Simulation summary

Formula  Space group  Theory  Remark  Result
LiGdHg10Se4S8  Pc  r²SCAN+rVV10  the magnetic order is undecided  maximum local magnetic moment 6.97 μ_B; μ_0M_s 0.13 T; energy of the lowest non-ferromagnetic order relative to the ferromagnetic state 0.0 meV per magnetic atom
Mn13Si2I24  P-3  r²SCAN+U+rVV10  the magnetic order is undecided  maximum local magnetic moment 4.62 μ_B; μ_0M_s 0.53 T; energy of the lowest non-ferromagnetic order relative to the ferromagnetic state 0.0 meV per magnetic atom
NiPtO3  R-3  r²SCAN+U  -  maximum local magnetic moment 1.66 μ_B; μ_0M_s 0.00 T; energy of the lowest non-ferromagnetic order relative to the ferromagnetic state -4 meV per magnetic atom
monoclinic Li11Nb4O16  Cm  r2SCAN  the magnetic order is undecided  maximum local magnetic moment 0.37 μ_B; μ_0M_s 0.04 T; energy of the lowest non-ferromagnetic order relative to the ferromagnetic state 0.1 meV per magnetic atom
NaPb6GdTh8Cl48  P-3  r²SCAN+rVV10  the magnetic order is undecided  maximum local magnetic moment 6.95 μ_B; μ_0M_s 0.04 T; energy of the lowest non-ferromagnetic order relative to the ferromagnetic state 0.0 meV per magnetic atom
KLa2Y2In2N3  R-3m  r2SCAN  the magnetic order is undecided  maximum local magnetic moment 0.08 μ_B; μ_0M_s 0.05 T; magnitude of the spin polarization at the Fermi level 30 %
Gd2MgZrO6  R3  HSE06  the magnetic order is undecided  maximum local magnetic moment 6.87 μ_B; μ_0M_s 0.00 T; energy of the lowest non-ferromagnetic order relative to the ferromagnetic state -1 meV per magnetic atom
rhombohedral EuSSi62  R3m  r2SCAN  the magnetic order is undecided  maximum local magnetic moment 6.60 μ_B; μ_0M_s 0.00 T; magnitude of the spin polarization at the Fermi level 0.00 %; energy of the lowest non-ferromagnetic order relative to the ferromagnetic state -1 meV per magnetic atom
tetragonal BaFeGe2Mn4Sb  P4mm  r2SCAN  -  maximum local magnetic moment 3.64 μ_B; μ_0M_s 0.00 T; magnitude of the spin polarization at the Fermi level 0.00 %; energy of the lowest non-ferromagnetic order relative to the ferromagnetic state -7 meV per magnetic atom
tetragonal Co2IrPd6Pt  P4/nmm  r2SCAN  -  maximum local magnetic moment 2.26 μ_B; μ_0M_s 0.00 T; magnitude of the spin polarization at the Fermi level 0.00 %; energy of the lowest non-ferromagnetic order relative to the ferromagnetic state -12 meV per magnetic atom
tetragonal Mg4O5Ti  I4/mmm  r2SCAN  -  maximum local magnetic moment 1.06 μ_B; μ_0M_s 0.00 T; magnitude of the spin polarization at the Fermi level 0.00 %; energy of the lowest non-ferromagnetic order relative to the ferromagnetic state -124 meV per magnetic atom
monoclinic I9Re2W  P21/m  r²SCAN+rVV10  -  maximum local magnetic moment 0.25 μ_B; μ_0M_s 0.00 T; energy of the lowest non-ferromagnetic order relative to the ferromagnetic state -9 meV per magnetic atom
orthorhombic BaPt5U4  Cmcm  r2SCAN  the magnetic order is undecided  maximum local magnetic moment 2.30 μ_B; μ_0M_s 0.00 T; magnitude of the spin polarization at the Fermi level 0.00 %; energy of the lowest non-ferromagnetic order relative to the ferromagnetic state -10 meV per magnetic atom
trigonal Cu3K2O6Sn  P-3m1  r²SCAN+U+rVV10  -  maximum local magnetic moment 0.62 μ_B; μ_0M_s 0.00 T; energy of the lowest non-ferromagnetic order relative to the ferromagnetic state -3 meV per magnetic atom
monoclinic IrO24Ti11  P2  r²SCAN+U  -  maximum local magnetic moment 0.44 μ_B; μ_0M_s 0.00 T; energy of the lowest non-ferromagnetic order relative to the ferromagnetic state -10 meV per magnetic atom
tetragonal C4Th3U  P4/mmm  r²SCAN+rVV10  -  maximum local magnetic moment 1.09 μ_B; μ_0M_s 0.00 T; magnitude of the spin polarization at the Fermi level 0.00 %; energy of the lowest non-ferromagnetic order relative to the ferromagnetic state -15.2 meV per magnetic atom